First-principles data

[optB88-vdW] CuSnO2 in P4mm, substitutional Li impurity at the Cu site, 1 in 8 (remark: doubtful): density of states within about 0.4 eV of the Fermi energy = 0.422 states/eV per atom